First-principles data

With transition-state theory on r²SCAN+rVV10, we obtain for the etch step (*O)2Si(OH)2 + HCOOH(g) → (*O)Si(OCHO)(OH)2 + *OH (HCOOH breaking the Si-O back bond; once the site has reacted with 1 H2O) on hydroxylated α-cristobalite SiO₂(101) (4.9 OH/nm², single silanols) (1.63 nm² cell) (remark: this method missed its lab check on barriers) a log10 of the reaction rate per free site in s⁻¹ from the gas phase at 1 Torr and 250 °C of -5.3, a log10 of the reaction rate per free site in s⁻¹ from the gas phase at 1 Torr and 600 °C of -3.0, a log base 10 of the per-second reaction rate constant of the adsorbed species at 25 °C of -11.4, a log base 10 of the per-second reaction rate constant of the adsorbed species at 250 °C of -1.3 and a log base 10 of the per-second reaction rate constant of the adsorbed species at 600 °C of 4.0.
With transition-state theory on r²SCAN+rVV10, we obtain for the reaction Ge2H6(g) → Ge2H5* + H* (dissociative adsorption; Ge2H5 goes to the Ge atom and H to the Si atom) at the two atoms of one dimer (bare Si and bare Ge) on 2×1-reconstructed Si(001), otherwise H-terminated (2.36 nm² cell) (remark: this method missed its lab check on barriers) a log10 of the reaction rate per free site in s⁻¹ from the gas at 1 Torr and 400 °C of 2.9, a log10 of the reaction rate per free site in s⁻¹ from the gas at 1 Torr and 600 °C of 2.6, a log10 of the reaction rate per free site in s⁻¹ from the gas at 1 Torr and 800 °C of 2.5, a log10 of the reaction rate per free site in s⁻¹ from the gas at 1 Torr and 1000 °C of 2.4, a log10[k(400 °C)/s⁻¹], starting from the adsorbed state of 10.3 and a log10[k(600 °C)/s⁻¹], starting from the adsorbed state of 10.8.
Calculations on the reaction Ge2H6(g) → Ge2H5* + H* (dissociative adsorption) at the two atoms of one dimer (bare Si and bare Si) on 2×1-reconstructed Si(001), otherwise H-terminated (2.36 nm² cell) with transition-state theory on RPBE//r²SCAN+rVV10 (remark: r2SCAN+rVV10 missed its lab check on barriers) yield a log10 of the reaction rate per free site in s⁻¹ from the gas at 1 Torr and 400 °C of -1.5, a log10 of the reaction rate per free site in s⁻¹ from the gas at 1 Torr and 600 °C of -0.8, a log10 of the reaction rate per free site in s⁻¹ from the gas at 1 Torr and 800 °C of -0.3 and a log10 of the reaction rate per free site in s⁻¹ from the gas at 1 Torr and 1000 °C of 0.1.
With transition-state theory on r²SCAN+rVV10, we obtain for the reaction SiH3CH3(g) → SiH2CH3* + H* (dissociative adsorption) at the two atoms of one dimer (bare Ge and bare Ge) on clean strained Ge(001)-(2×1), ε∥ = −3.0% (2.41 nm² cell) (remark: this method missed its lab check on barriers) a log10 of the reaction rate per free site in s⁻¹ from the gas at 1 Torr and 300 °C of 0.4, a log10 of the reaction rate per free site in s⁻¹ from the gas at 1 Torr and 400 °C of 0.7, a log10 of the reaction rate per free site in s⁻¹ from the gas at 1 Torr and 500 °C of 0.9, a log10[k(300 °C)/s⁻¹], starting from the adsorbed state of 7.0, a log10[k(400 °C)/s⁻¹], starting from the adsorbed state of 7.8 and a log10[k(500 °C)/s⁻¹], starting from the adsorbed state of 8.4.
With transition-state theory on ωB97M-V//r²SCAN+rVV10, we obtain for the ligand transfer O* + CF4 → O-CF3* + F*, which hands F to a top Zn atom (originally bonded to 3 O) on clean wurtzite ZnO(101̄0) surface (1.34 nm² cell) (remark: not checked against measurements) a log10 of the reaction rate per free site (s⁻¹) from the gas at 1 Torr and 150 °C of -23.7, a log10 of the reaction rate per free site (s⁻¹) from the gas at 1 Torr and 250 °C of -18.7, a log10 of the reaction rate per free site (s⁻¹) from the gas at 1 Torr and 350 °C of -15.3, a log10 of the kinetic constant in s⁻¹ for the adsorbed molecule passing over the barrier at 150 °C of -17.0, a log10 of the kinetic constant in s⁻¹ for the adsorbed molecule passing over the barrier at 250 °C of -11.4 and a log10 of the kinetic constant in s⁻¹ for the adsorbed molecule passing over the barrier at 350 °C of -7.7.
Calculations on the reaction Ge2H6(g) → GeH3* + GeH3* (dissociative adsorption; GeH3 goes to the Si atom and GeH3 to the C atom) at the two atoms of one dimer (bare Si and bare C) on otherwise H-covered Si(001)-2×1 (2.36 nm² cell) with transition-state theory on rev-vdW-DF2//r²SCAN+rVV10 (remark: r2SCAN+rVV10 missed its lab check on barriers) yield a log10 of the reaction rate per free site in s⁻¹ from the gas at 1 Torr and 400 °C of 0.6, a log10 of the reaction rate per free site in s⁻¹ from the gas at 1 Torr and 600 °C of 0.9, a log10 of the reaction rate per free site in s⁻¹ from the gas at 1 Torr and 800 °C of 1.2, a log10 of the reaction rate per free site in s⁻¹ from the gas at 1 Torr and 1000 °C of 1.3, a log10[k(400 °C)/s⁻¹], starting from the adsorbed state of 8.7 and a log10[k(600 °C)/s⁻¹], starting from the adsorbed state of 9.5.
With transition-state theory on r²SCAN+rVV10, we obtain for the etch step (*N)2(*NH)Si(OH) + H2O(g) → (*N)2Si(OH)2···*NH2 (H2O adding across the Si-N back bond (to *NH)) on (0001)-oriented β-Si₃N₄ covered by OH and NH species at respective areal densities of 6.0 and 6.0 per nm² (1.50 nm² cell) (remark: this method missed its lab check on barriers; the surface is metastable, as it has a lower form) a log10 of the reaction rate per free site in s⁻¹ from the gas phase at 1 Torr and 25 °C of -21.7, a log10 of the reaction rate per free site in s⁻¹ from the gas phase at 1 Torr and 250 °C of -11.6, a log10 of the reaction rate per free site in s⁻¹ from the gas phase at 1 Torr and 600 °C of -6.0, a log base 10 of the per-second reaction rate constant of the adsorbed species at 25 °C of -20.8, a log base 10 of the per-second reaction rate constant of the adsorbed species at 250 °C of -6.5 and a log base 10 of the per-second reaction rate constant of the adsorbed species at 600 °C of 1.0.
With transition-state theory on ωB97M-V//r²SCAN+rVV10, we obtain for the reaction N2H4(g) + H* → N2H3* + H2(g) (exchange with a surface group; the molecule's H atom bonds to the surface group's H atom, and the rest of the molecule stays on the surface) at a surface Ga atom on otherwise clean GaN(101̄0) surface (1.32 nm² cell) (remark: not checked against measurements; the barrier may be largely the molecule's release from another site) a log10 of the reaction rate per free site in s⁻¹ from the gas at 1 Torr and 700 °C of 0.5, a log10 of the reaction rate per free site in s⁻¹ from the gas at 1 Torr and 900 °C of 0.7, a log10 of the reaction rate per free site in s⁻¹ from the gas at 1 Torr and 1100 °C of 0.8, a log10[k(700 °C)/s⁻¹], starting from the adsorbed state of 2.0, a log10[k(900 °C)/s⁻¹], starting from the adsorbed state of 4.0 and a log10[k(1100 °C)/s⁻¹], starting from the adsorbed state of 5.4.